Pd2AuCu2, (001) slab, ~9 Å thick ({110} of the parent tetragonal lattice) / HSE06 / density of states within about 0.2 eV of the Fermi level: 0.256 states/eV per atom